Computed values

Task: estimate the PBEsol result for cubic Ce<sub>3</sub>SnS<sub>8</sub> [Pm-3m].
Answer: density of states within about 0.4 eV of the Fermi energy 0.672 states/eV per atom

Q: What does PBEsol give for Y2Cu2Te [P-6m2]?
A: The density of states within about 0.4 eV of the Fermi energy is 0.653 states/eV per atom.

Q: What does MACE-MPA-0 (machine-learned potential) give for a substitutional zinc impurity at the copper site (Zn<sub>Cu</sub>) in orthorhombic Cu<sub>2</sub>GeS<sub>2</sub>Se [Imm2] (substitution level 1/10)?
A: The substitution energy is -0.5 eV.

Task: estimate the HISS result for tetragonal Pt<sub>9</sub>AlSn<sub>2</sub> [P4/mmm].
Answer: density of states within about 0.4 eV of the Fermi energy 0.300 states/eV per atom

Task: estimate the TASK result for a neutral bromine vacancy defect (Vac<sub>Br</sub>) (10-fold site) in rhombohedral RaSrBr<sub>4</sub> [R-3m] (24 atoms per supercell).
Answer: net magnetic moment of the simulation cell (spin only) 0.997 μ_B and largest single-site spin moment (m<sub>max</sub>) 0.049 μ_B

Q: What does HSE06+D3(BJ) give for monoclinic HfZrTi<sub>2</sub>S<sub>4</sub>Se<sub>4</sub> [C2/m] (remark: doubtful: the gap is so narrow that the bands may be inverted)?
A: The harmonic average of the effective mass of holes over crystal directions is 0.216 mₑ.

Task: estimate the PBEsol result for trigonal Cs<sub>2</sub>NaFeH<sub>6</sub> [P-3m1].
Answer: total magnetic moment per atom 0.1 μB per atom

Task: estimate the SevenNet-0 (machine-learned potential) result for a neutral Co vacancy (11-fold site) in CaCo6Sb4 [P-6m2] (33-atom cell, from the pure elements).
Answer: formation enthalpy 0.2 eV